Computed values

At the HISS level, a sheet of ordered AuBr₀.₅I₀.₅ (P4₂cm) (thickness of 4 layers) shows an electron effective mass m* of 0.93 mₑ.

According to PBEsol, Br5 Cl1 Pt1 Ra1 (Cm) (remark: doubtful) has an electron effective mass m* of 0.36 mₑ.